| formula | space group | system | method | remark | surface energy [J/m^2] |
|---|---|---|---|---|---|
| monoclinic CaGa(HPO4)(PO4)·2H2O(11-1) slab | P21, #4 | - | r2SCAN+rVV10 | - | 0.7 |
| hexagonal Al5V(0001) slab | P6322, #182 | - | r2SCAN | - | 1.4 |
| tetragonal Co2Fe3(107) slab | I4/mmm, #139 | - | r2SCAN | - | 2.8 |
| hexagonal Hf3SrN4(0001) slab | P63/mmc, #194 | - | r2SCAN | - | 1.1 |
| orthorhombic AlCo2Pr2(011) slab | Immm, #71 | - | r2SCAN | - | 1.0 |
| cubic Sc16HgGe7Se32(100) slab | P-43m, #215 | - | r2SCAN | - | 0.5 |
| cubic Zn3Hf3C(110) slab | Fd-3m, #227 | - | r2SCAN | - | 2.2 |
| Ti2VO6 | P42/mnm | (111) surface | r2SCAN | may be polar | 1.1 |
| orthorhombic NiTiGe(101) slab | Pnma, #62 | non-spin-polarized | r2SCAN | - | 2.1 |
| PbBi4S7 | C2/m | (001) surface | r2SCAN | - | 0.2 |
| tetragonal Hf4CN(100) slab | I41md, #109 | - | r2SCAN | - | 2.4 |
| trigonal TiHf2N3(01-13) slab | P-3m1, #164 | - | r2SCAN | - | 1.9 |